Simulation summary

PBEsol on r2SCAN+rVV10 geometries run on free-standing wurtzite (P6_3mc) GaN(0001) slab with 6 cation layers, (2×2) surface cell, OH⁻ on the positive face and H⁺ on the negative face, 2 of each added per 35 Å² (remark: not checked against measurements; unsure, as the film's gap is nearly or fully closed in r2SCAN+rVV10; sensitive to the arrangement of H) finished: vacuum level at the polarization's positive face minus that at its negative face = -2.67 eV
PBEsol + non-self-consistent spin-orbit coupling on rescaled r2SCAN geometries run on NbSi2 (P6222, hexagonal), freestanding 1.13-nm-thick (10-11)-oriented thin film, 29 atomic layers, symmetric Si termination, as-cut d_12 = 0.67 Å to the subsurface Si layer, T = 300 K, I ∥ [11-2-3] (remark: not checked against measurements; partly reconstructed from the ideal cut) finished: ballistic conductance per width (Fermi level shifted by -0.2 eV) = 3.04 G₀/nm, ballistic conductance per width (Fermi level shifted by -0.1 eV) = 3.12 G₀/nm, ballistic conductance per width (Fermi level shifted by +0.1 eV) = 3.88 G₀/nm, ballistic conductance per width (Fermi level shifted by +0.2 eV) = 3.34 G₀/nm
RPBE//rev-vdW-DF2 run on adsorbed Si3H8 splitting into adsorbed SiH3SiH2 and adsorbed SiH3 on the Si-terminated (110) facet of Mo3Si, precovered with 3.0 CO nm⁻², slab area 1.35 × 10⁻¹⁴ cm² per cell finished: energy of the transition state relative to the gas-phase reactant = -0.46 eV, energy of the transition state less that on the clean surface, both relative to the gas = 0.10 eV
r2SCAN meta-GGA run on amorphous In-Zn-O with In:Zn = 1:1, In atom (bonded to 6 O at 2.09 to 2.30 Å), quenched structure 6, no defects (remark: such values missed their lab check, which had only other elements; a learned potential made the glass) finished: quadrupole coupling C_Q of ¹¹⁵In = -151 MHz, field-gradient asymmetry η = 0.81
r2SCAN+rVV10 run on a shorted capacitor of tetragonal (P4mm) BaTiO3 (001) between Al(001) electrodes, 16 cation planes thick, ending in TiO2 below and BaO above, fcc Al strained to fit the film, started as one domain, polarized toward the top interface, polarity named as it started (remark: not checked against measurements; the film split into two opposed domains, so its polarization and field are only means; an electrode reconstructed; carriers spilled into the film in r2SCAN+rVV10, so barriers and fields reflect a pinned band edge, not the interface; rough, as the potential in the film isn't linear) finished: electric displacement field in the film's middle = -1.1 μC/cm²
rev-vdW-DF2 run on reaction Ni(CH2CHCH2)(Cp)* → Ni(cyclo[CCHCHCHCH])(CH2CHCH2)* + H* on Ni-terminated δ-Ni2Si(100) (axes b < a < c) precovered with 1.9 CH2CHCH2 per nm², slab area 1.05 × 10⁻¹⁴ cm² per cell (remark: this method missed its lab check on clean surfaces' barriers; the barrier may be too high, as the path starts above the reactants' lowest state; it binds differently on the clean surface) finished: energy of the transition state less that on the clean surface, both relative to the gas = 1.02 eV
DD-PBE0 on HSE06 geometries run on cubic GaP, O–H defect pair (O_P–H_i), charge +1, spin 1/2, about Cs symmetry, nucleus: P with 4 Ga at 2.34 to 2.36 Å, 2.34 Å from the atom with the most spin (remark: this charge is never the stable one; the isotropic part lacks core polarization) finished: isotropic ³¹P hyperfine coupling a = 37.8 MHz, axial ³¹P hyperfine coupling b (A∥ = a + 2b) = 12.8 MHz
r2SCAN on r2SCAN+rVV10 geometries run on clean (0001) surface of titanium, surface Ti atom (bonded to 9 Ti, and to O of the adsorbate; level with the adsorbate-free surface's top heavy atom) beside reacted EtOH (split into C2H5O (on Ti) and H (on Ti)), areal coverage of 0.84 per square nanometer (remark: other products may be lower) finished: Bader charge of Ti (ground state) = 0.09 e, Bader charge of Ti (with the core hole, counting its charge) = -0.56 e
RPBE on rescaled rev-vdW-DF2 geometries run on N ingress at the Si-terminated (112) face of MoSi2 (tetragonal), 4 N adatoms per cell (4.8 per nm²), the least tightly bound one going from its lowest-energy absorbed state up to 2.15 Å deep to the lowest-energy one 2.15–4.3 Å deep, the rest staying on the surface (remark: not checked against measurements; not the effective barrier, as the route passes a lower minimum that would trap the atom) finished: energy of the saddle point relative to the starting site (without zero-point energy) = 1.66 eV
r2SCAN meta-GGA run on Hf segregant at the Ti-terminated Rh(111)/TiN(111) coincidence interface, solute on the most open Rh site, one per 1.00 nm², 16:13 cell match, 13.9° rotation, TiN strain -0.4% and -0.4% (remark: not checked against measurements; an idealized interface, with no sites tried inside the TiN) finished: segregation energy from a substitutional site in bulk Rh (negative if bound) = 1.73 eV
rev-vdW-DF2 run on clean (111) surface of iridium, band of the skeletal bend at Ti bonded to three Ir and three N (one mode per cell) at the reacting site after the step Ti(NMe2)4 → Ti(NMe2)3* + NMe2*, computational cell 1.0 nm² in area (remark: not checked against measurements; the product may have lower forms) finished: infrared intensity (per cell, field normal to the surface) = 0.6 km/mol
r2SCAN on HSE06 geometries run on w-AlN, Be–Ti defect pair (Be_Al–Ti_Al), charge +1, spin 1/2, about Cs symmetry, nucleus: Be with 3 N at 1.70 to 1.78 Å, part of the defect, 2.56 Å from the atom with the most spin finished: isotropic ⁹Be hyperfine coupling a = 2.32 MHz, axial ⁹Be hyperfine coupling b (A∥ = a + 2b) = -0.57 MHz, quadrupole coupling eQVzz/h of ⁹Be = 1.88 MHz, net spin on the atom (in its Voronoi cell) = 0.007 electrons